DD-PBE0 on HSE06 geometries predicts that an yttrium atom occupying an aluminum lattice site neighboring a zinc atom occupying an aluminum lattice site in α-alumina (charge 0, spin 1/2, about C1 symmetry, nucleus: Al with 6 O at 1.84 to 1.98 Å, 1.87 Å from the atom with the most spin) (remark: the isotropic part lacks core polarization) has an isotropic component of the aluminum-27 hyperfine interaction of -20.3 MHz and a ²⁷Al anisotropic hyperfine constant b (A∥ = a + 2b) of 1.01 MHz. HSE06 hybrid DFT gives a silicon atom occupying an aluminum lattice site neighboring a titanium atom occupying an aluminum lattice site in wurtzite aluminum nitride [P6_3mc, no. 186] (charge -1, spin 3/2, about C1 symmetry, nucleus: Al with 4 N at 1.80 to 1.90 Å, 3.19 Å from the atom with the most spin) (remark: the isotropic part lacks core polarization) an isotropic component of the aluminum-27 hyperfine interaction of 14.8 MHz and a ²⁷Al anisotropic hyperfine constant b (A∥ = a + 2b) of 0.79 MHz.